Computed values

At the PBE+D3 level, Zn3Bi2S2Cl8 (C2/m) (remark: doubtful: it includes the strain energy of another functional's geometry) shows a formation energy of -0.99 eV/atom.
At the r2SCAN+rVV10 level, rocksalt titanium mononitride (Fm-3m) shows a density of states at the Fermi level of 0.405 states/eV per atom and a mean Fermi velocity of 7.403 10⁵ m/s.
At the HSE06@PBE level, Ga7P4Sb3 (Cm) shows a computed smallest direct gap of 0.830 eV.
At the LDA level, LiCuH2 (R-3m) (started as R-3m) (remark: doubtful: it includes the strain energy of another functional's geometry) shows a formation energy of -0.17 eV/atom.
According to PBEsol, Hf3SnO8 (hafnium tin oxide) (P-1) has a volume of 13.8 Å³/atom.
At the r2SCAN level, δ-niobium mononitride (remark: doubtful: it includes the strain energy of another functional's geometry) shows a formation energy of -1.11 eV/atom. In the lab, NbN (phase not stated) shows a formation enthalpy of -59 kcal/mol (298 K).
According to LAK, NaMnVF6 (P42nm) (+0.5% biaxial strain in the (001) plane) has a largest spin moment on one atom of 4.603 μB.
At the PBE level, SnGe (R-3m) shows a lowest optical phonon at the zone centre (negative if imaginary) of 41.68 cm⁻¹.
At the r2SCAN level, SnN (tin nitride) (Fm-3m) shows a volume of 14.3 Å³/atom.
According to r2SCAN, silver hydrogen fluoride (R-3m) has an electron effective mass of 0.57 m_e.
At the mBJ level, InAl4N5 (indium aluminum nitride) (R-3m) (-2.25% biaxial strain in the (0001) plane, other dimensions held) (remark: doubtful) shows an electron effective mass of 0.54 m_e.
At the PBE level, Al2AsP (R3m) (+1% biaxial strain in the (11-20) plane) shows a computed smallest direct gap of 1.973 eV.
At the PBEsol level, the Mg-Co-Sn compound MgCo6Sn6 (P6/mmm) shows a formation energy of -0.13 eV/atom.
According to PBEsol, YSc3GaN5 (yttrium scandium gallium nitride) (R3m) (on the lattice of YSc3InN5) has a mean distance to the nearest neighbour of 2.275 Å and a mean distance from the Ga site to its 6 nearest neighbours of 2.231 Å.
At the PBEsol level, LaBiAl2O6 (P4/mmm) shows a lowest optical phonon at the zone centre (negative if imaginary) of -126.5 cm⁻¹.
At the PBE level, In4Ga2Sb3As3 (P-4m2) (+1% uniaxial strain along [110]) shows a volume of 31.0 Å³/atom.